Simulation summary

## alpha-quartz SiO2, N in an interstitial position, charge -2, spin 1/2, about C1 symmetry, nucleus: O with 2 Si at 1.71 to 1.76 Å, part of the defect, 2.14 Å from the atom with the most spin
hybrid DFT (HSE06) results
remark: this charge is never the stable one
isotropic ¹⁷O hyperfine coupling a: -23.7 MHz
axial ¹⁷O hyperfine coupling b (A∥ = a + 2b): -45.0 MHz
quadrupole coupling eQVzz/h of ¹⁷O: 4.30 MHz
field-gradient asymmetry η: 0.15
net spin on the atom (in its Voronoi cell): 0.254 electrons
net s spin on the atom (in its PAW sphere): 0.005 electrons

## conversion of adsorbed CH3C(CH)C(CH2)(CH3)O and adsorbed oxygen into adsorbed CH3C(C)C(CH2)(CH3)O and adsorbed OH on Ru(0001)
harmonic transition-state theory on rev-vdW-DF2 results
remark: this method missed its lab check on barriers
log10 of the forward rate constant in s⁻¹ (200 °C, per site at unit coverages): -0.1
log10 of the forward rate constant in s⁻¹ (300 °C, per site at unit coverages): 2.3
log10 of the forward rate constant in s⁻¹ (400 °C, per site at unit coverages): 4.0
log10 of the backward rate constant in s⁻¹ (300 °C, per site at unit coverages): 3.5